Calculated properties

Crystal & Case & Functional & Remark & Initial-state O 1s binding-energy shift (relative to its element's mean in the defect-free film) [eV] & Initial-state O 1s binding-energy shift (relative to the same atom without the defect) [eV] \\
\hline
amorphous InGaZnO4 & O atom (bonded to 1 In, 1 Ga and 1 Zn; 1.70 Å from the defect) at interstitial H (charge +1; as a hydroxyl; nearest metals Ga at 2.5 Å, Zn at 2.5 Å, Zn at 2.7 Å, Ga at 2.7 Å and Ga at 2.8 Å) & r2SCAN & not checked against measurements; a learned potential made the glass; includes a lasting rearrangement of the glass; without the cell's charged background, about 0.2 eV higher per unit of positive charge; with the core hole its sign may differ & 0.10 & 0.40 \\